{"compound": "S₃ScY", "space_group": "C2/m", "method": "r²SCAN+D3(BJ)", "average distance between Sc and its 6 nearest neighbours [Å]": 2.639, "average distance between Y and its 6 nearest neighbours [Å]": 2.734}